First-principles data

Compound	Space group	Case	Functional	Remark	Result
orthorhombic PdAgKBr4	#47	-	PET-MAD-S 1.6 (machine-learned potential)	-	lowest optical phonon at the zone centre (negative if imaginary) 14.09 cm⁻¹
trigonal ordered Ga0.75Al0.25P0.75Sb0.25	#156	-	DFT-LDA	-	lowest optical phonon at the zone centre (negative if imaginary) 43.50 cm⁻¹
orthorhombic Ru3WO8	#65	-	MACE-MPA-0 (machine-learned potential)	-	lowest optical phonon at the zone centre (negative if imaginary) 122.6 cm⁻¹
tausonite (strontium titanate)	-	-	GGA-PBEsol	-	lowest optical phonon at the zone centre (negative if imaginary) -62.97 cm⁻¹
Cd2STe	P-4m2	-	PW91	-	lowest optical phonon at the zone centre (negative if imaginary) 39.20 cm⁻¹
MgCdS2	P3m1	at 2 GPa	DFT-LDA	-	lowest optical phonon at the zone centre (negative if imaginary) 55.65 cm⁻¹
GaAl3O6	R3	-	GGA-PBEsol	-	lowest optical phonon at the zone centre (negative if imaginary) 213.6 cm⁻¹; mean electronic relative permittivity 3.519; long-wavelength refractive index (mean over directions) 1.876; birefringence (extraordinary less ordinary index) -0.016
trigonal FeCrAs2	#164	-	MACE-MPA-0 (machine-learned potential)	doubtful: it relaxed to a cell whose proportions differ from the given one's by over 8%	lowest optical phonon at the zone centre (negative if imaginary) 150.7 cm⁻¹